First-principles data

Compound; Method; Sn-C distance (reacting bond in the first reactant) [Å]; Sn-C Mayer bond order (reacting bond in the first reactant); Hirshfeld charge on the Sn in the first reactant [e]; Zn-C distance (reacting bond in the second reactant) [Å]; Zn-C Mayer bond order (reacting bond in the second reactant); Hirshfeld charge on the Zn in the second reactant [e]
homogeneous gas reaction in which Sn(CH3)4 and Zn(C2H5)2 swap ligands to yield Sn(C2H5)(CH3)3 and Zn(C2H5)(CH3); ωB97X-D3(BJ); 2.14; 1.02; 0.52; 1.96; 0.97; 0.48